Simulation summary

## Mg2Sc3MnS8 (R-3m), under 3 GPa pressure
DFT (LDA) results
remark: doubtful: the smearing may have much effect on the result
net magnetic moment: 0.28 μB/atom

## La2Pt2SiGe3 (Amm2)
PET-OMat-S (machine-learned potential) results
volume: 21.1 Å³/atom

## Cd3GeTe4 (Pm-3m)
DFT-PBEsol results
remark: without LO-TO splitting
highest zone-center phonon frequency: 130 cm-1

## VMo2TaTe8 (P3m1)
rev-vdW-DF2 results
volume: 25.6 Å³/atom

## CsRhS2 (R3m)
MACE-MPA-0 (machine-learned potential) results
volume: 23.6 Å³/atom

## Sr6N2BiAs (Fm-3m)
DFT-r2SCAN results
density: 5.047 g/cm³
mean distance to the nearest neighbour: 2.796 Å
lattice constant a: 10.33 Å
mean distance from the As site to its 12 nearest neighbours: 3.652 Å

## BaMn2PSb (I4mm), keeping the BaMn2PAs lattice
PBEsol+DMFT results
largest lasting moment of a d shell in the paramagnet: 1.809 μB
largest instantaneous moment of a d shell: 2.545 μB

## orthorhombic Cu3Ge, -1% [100] uniaxial strain
optB88-vdW results
density of states within about 0.2 eV of the Fermi level: 0.269 states/eV per atom